When Si2H6 adsorbate on a dried a-SiO2 slab with strained, exposed Si and 1.4 free OH groups/nm² (coverage 0.69 per nm², reacted: split into Si2H5 (on O) and H (on Si), 1 Si-H bond opened) is calculated with HSE06-D3//r²SCAN+rVV10 (remark: the same calculation in r2SCAN+rVV10 missed its lab check; one small patch, and a learned potential made the glass; the surface is metastable, as it has a lower form; other products may be lower), the energy change on reactive adsorption of the gas-phase molecule (negative if exothermic) is -2.96 eV.

When SiH4 on clean β-Ga2O3(010) (coverage 0.73 per nm², reacted: split into SiH3 (on O) and H (on Ga), 1 Si-H bond opened) is calculated with RPBE-D3//r²SCAN+rVV10 (remark: not checked against measurements; the surface is metastable, as it has a lower form; other products may be lower), the energy change on reactive adsorption of the gas-phase molecule (negative if exothermic) is -1.92 eV.

When HfCl4 adsorbed on bare β-Si3N4(10-10) (coverage 0.76 per nm², reacted: split into HfCl2 (on N and Si) and 2 × Cl (on Si), 2 Hf-Cl bonds opened) is calculated with HSE06-D3//r²SCAN+rVV10 (remark: not checked against measurements; other products may be lower), the energy change on reactive adsorption of the gas-phase molecule (negative if exothermic) is -6.74 eV.

When tetrakis(dimethylamido)hafnium(IV) on the bare (110) face of tungsten (coverage 0.88 per nm², reacted: split into HfC8H23N4 (on W) and H (on W), 1 C-H bond opened) is calculated with vdW-DF2 (remark: the same calculation in r2SCAN+rVV10 missed its lab check; other products may be lower), the energy change on reactive adsorption of the gas-phase molecule (negative if exothermic) is -2.14 eV.

We ran r²SCAN+rVV10 on HI(ads) on clean Rh(111) (coverage 1.01 per nm², reacted: split into I (on Rh) and H (on Rh), 1 I-H bond opened) (remark: this method missed its lab check; other products may be lower) and found that its energy change on reactive adsorption of the gas-phase molecule (negative if exothermic) is -3.09 eV.

When adsorbed XeF2 on amorphous Al2O3 at an OH coverage of 7.2 groups per nm² (coverage 0.90 per nm², reacted: split into Xe (unbound) and 2 × F (on Al), 2 Xe-F bonds opened) is calculated with RPBE-D3//r²SCAN+rVV10 (remark: not checked against measurements; one small patch, and a learned potential made the glass; the surface is metastable, as it has a lower form; other products may be lower), the energy change on reactive adsorption of the gas-phase molecule (negative if exothermic) is -1.69 eV.

We ran vdW-DF2 on O3(ads) on clean Ni(111) (coverage 1.20 per nm², reacted: split into 3 × O (on Ni), 2 O-O bonds opened) (remark: the same calculation in r2SCAN+rVV10 missed its lab check; other products may be lower) and found that its energy change on reactive adsorption of the gas-phase molecule (negative if exothermic) is -8.31 eV.

When F2/monolayer WSe2, freestanding (coverage 0.66 per nm², reacted: split into 2 × F (on Se), 1 F-F bond opened) is calculated with r²SCAN+rVV10 (remark: not checked against measurements), the energy change on reactive adsorption of the gas-phase molecule (negative if exothermic) is -2.04 eV.

We ran ωB97M-V//r²SCAN+rVV10 on SiMe3Cl adsorbed on bare rutile TiO2(110) (coverage 0.87 per nm², reacted: split into SiC3H9 (on O) and Cl (on Ti), 1 Si-Cl bond opened) (remark: not checked against measurements; depends on the slab's thickness; other products may be lower) and found that its energy change on reactive adsorption of the gas-phase molecule (negative if exothermic) is -1.85 eV.

When adsorbed Cl2 on Si(111):H with every surface Si site bearing one H (coverage 0.87 per nm², reacted: split into 2 × Cl (on Si), 1 Cl-Cl bond opened) is calculated with rev-vdW-DF2//r²SCAN+rVV10 (remark: not checked against measurements; other products may be lower), the energy change on reactive adsorption of the gas-phase molecule (negative if exothermic) is -2.36 eV.

We ran rev-vdW-DF2 on MeSO3H adsorbed on bare RuO2(110) (coverage 0.85 per nm², reacted: split into CH3SO3 (on Ru) and H (on O), 1 O-H bond opened) (remark: the same calculation in r2SCAN+rVV10 missed its lab check) and found that its energy change on reactive adsorption of the gas-phase molecule (negative if exothermic) is -3.00 eV.

When trisilylamine adsorbed on bare Ta(110) (coverage 0.81 per nm², reacted: split into Si3NH3 (on Ta) and 6 × H (on Ta), 6 Si-H bonds opened) is calculated with vdW-DF2 (remark: the same calculation in r2SCAN+rVV10 missed its lab check), the energy change on reactive adsorption of the gas-phase molecule (negative if exothermic) is -5.55 eV.

We ran r²SCAN+rVV10 on WCl6 adsorbed on the hydroxylated monoclinic ZrO2 (-111) surface (4.5 bridging OH/nm²) (coverage 0.75 per nm², reacted: split into WCl5 (on O and Zr) and Cl (on Zr), 1 W-Cl bond opened) (remark: not checked against measurements; other products may be lower) and found that its energy change on reactive adsorption of the gas-phase molecule (negative if exothermic) is -3.50 eV.

When SiCl4 adsorbed on bare amorphous InGaZnO4 (coverage 0.86 per nm², reacted: split into SiCl3 (on O and Zn) and Cl (on Ga), 1 Si-Cl bond opened) is calculated with HSE06-D3//r²SCAN+rVV10 (remark: not checked against measurements; one small patch, and a learned potential made the glass; other products may be lower), the energy change on reactive adsorption of the gas-phase molecule (negative if exothermic) is -3.27 eV.

When adsorbed CH2 on amorphous HfO2 at an OH coverage of 6.7 groups per nm² (coverage 0.84 per nm², reacted: CH3 (with H from the surface, on O)) is calculated with r²SCAN+rVV10 (remark: not checked against measurements; one small patch, and a learned potential made the glass; other products may be lower), the energy change on reactive adsorption of the gas-phase molecule (negative if exothermic) is -3.84 eV.

When PH3(ads) on clean Co(0001) (coverage 1.19 per nm², reacted: split into PH2 (on Co) and H (on Co), 1 P-H bond opened) is calculated with RPBE (remark: the same calculation in r2SCAN+rVV10 missed its lab check; other products may be lower), the energy change on reactive adsorption of the gas-phase molecule (negative if exothermic) is -1.18 eV.

When hexafluorobutadiene adsorbed on bare cubic TaN(100), distorted (coverage 0.65 per nm², reacted: split into C4F2 (on N and Ta) and 4 × F (on Ta), 4 C-F bonds opened) is calculated with vdW-DF2 (remark: the same calculation in r2SCAN+rVV10 missed its lab check; the product may have another structure in this method; the thin slab distorts; the surface is metastable, as it has a lower form; other products may be lower), the energy change on reactive adsorption of the gas-phase molecule (negative if exothermic) is -11.62 eV.

We ran rev-vdW-DF2//r²SCAN+rVV10 on an atomic O adsorbate on Ge(111) capped with one H per top Ge atom (coverage 0.80 per nm², reacted: OH (with H from the surface, on Ge)) (remark: not checked against measurements; other products may be lower) and found that its energy change on reactive adsorption of the gas-phase molecule (negative if exothermic) is -5.57 eV.

When Hf(NMe2)4 adsorbed on 4H-SiC(0001), with one OH on each top Si atom (coverage 1.02 per nm², reacted: HfC8H25N4 (with H from the surface, on O)) is calculated with ωB97M-V//r²SCAN+rVV10 (remark: not checked against measurements; an idealized termination; other products may be lower), the energy change on reactive adsorption of the gas-phase molecule (negative if exothermic) is -1.79 eV.

When FNO(ads) on clean Cu(111) (coverage 1.14 per nm², reacted: split into F (on Cu) and NO (on Cu), 1 F-N bond opened) is calculated with vdW-DF2 (remark: the same calculation in r2SCAN+rVV10 missed its lab check), the energy change on reactive adsorption of the gas-phase molecule (negative if exothermic) is -1.68 eV.

We ran r²SCAN+rVV10 on ZnEt2 adsorbed on bare α-MoO3(010) (coverage 0.77 per nm², reacted: split into Zn (on O) and C4H10 (unbound), 2 Zn-C bonds opened and 1 C-C bond formed) (remark: not checked against measurements; electrons probably enter the slab's conduction band, so it's sensitive to the cell and method; other products may be lower) and found that its energy change on reactive adsorption of the gas-phase molecule (negative if exothermic) is -2.28 eV.

When GeH4(ads) on clean Pt(111) (coverage 0.94 per nm², reacted: split into GeH (on Pt) and 3 × H (on Pt), 3 Ge-H bonds opened) is calculated with rev-vdW-DF2 (remark: the same calculation in r2SCAN+rVV10 missed its lab check), the energy change on reactive adsorption of the gas-phase molecule (negative if exothermic) is -3.27 eV.

When H2O2 on the bare (001) surface of TiSi2 in the C54 structure (coverage 0.64 per nm², reacted: split into OH (on Ti) and OH (on Si and Ti), 1 O-O bond opened) is calculated with optB88-vdW (remark: not checked against measurements; the thin slab distorts; the surface is metastable, as it has a lower form; other products may be lower), the energy change on reactive adsorption of the gas-phase molecule (negative if exothermic) is -6.53 eV.

We ran rev-vdW-DF2 on H2Se adsorbed on a bare NiAl(110) slab (coverage 1.08 per nm², reacted: split into Se (on Al and Ni) and 2 × H (on Ni), 2 Se-H bonds opened) (remark: the same calculation in r2SCAN+rVV10 missed its lab check; other products may be lower) and found that its energy change on reactive adsorption of the gas-phase molecule (negative if exothermic) is -2.77 eV.